Calculated properties

* beta-Si3N4 (P63/m), C on Si's site next to Ti on Si's site, charge -3, spin 1/2, about C1 symmetry, nucleus: Ti with 4 N at 1.91 to 2.07 Å, part of the defect and with the most spin: r2SCAN on HSE06 geometries (remark: transition-metal guests' couplings missed their lab check; the orbital term is left out, and may be large; in a test radical the isotropic part was over 25% off the all-electron value) dipolar hyperfine constant T for ⁴⁷Ti (A∥ = a_iso + 2T) 14.0 MHz
* MgO (Fm-3m), N on O's site next to Ti on Mg's site, charge -1, spin 1, about C2 symmetry, nucleus: Ti with 1 N at 2.08 Å and 5 O at 2.19 to 2.20 Å, part of the defect and with the most spin: hybrid DFT (HSE06) (remark: transition-metal guests' couplings missed their lab check; the orbital term is left out, and may be large) dipolar hyperfine constant T for ⁴⁷Ti (A∥ = a_iso + 2T) -6.06 MHz
* rutile (TiO2), Ga_Ti–V_O pair, charge 0, spin 1/2, about C1 symmetry, nucleus: Ti with 6 O at 1.86 to 2.03 Å, 2.83 Å from the atom with the most spin: PBEsol on HSE06 geometries (remark: hardly checked against measurements for such a metal; the defect's images may have set the spin's place; the orbital term is left out, and may be large) dipolar hyperfine constant T for ⁴⁷Ti (A∥ = a_iso + 2T) -1.71 MHz
* wurtzite AlN, Hf_Al–Ti_Al pair, charge +1, spin 1/2, about Cs symmetry, nucleus: Ti with 4 N at 1.94 to 2.08 Å, part of the defect and with the most spin: r2SCAN on HSE06 geometries (remark: transition-metal guests' couplings missed their lab check; the orbital term is left out, and may be large; in a test radical the isotropic part was over 25% off the all-electron value) dipolar hyperfine constant T for ⁴⁷Ti (A∥ = a_iso + 2T) 13.0 MHz